| Crystal | Symmetry | System | Theory | Remark | Result |
|---|---|---|---|---|---|
| H4 K4 Ni1 Pt1 | P4/mmm | (110) slab, 8.5 Å film | PBE | doubtful: it includes the strain energy of another functional's geometry | surface energy γ 0.2 J/m2 |
| C1 Hf1 N1 Ta1 | P1 | neutral missing tantalum atom (v$_{Ta}$) (site 2 of 3), 24-atom cell | r2SCAN+SOC | - | density of states within about 0.4 eV of the Fermi energy 0.260 states/eV per atom |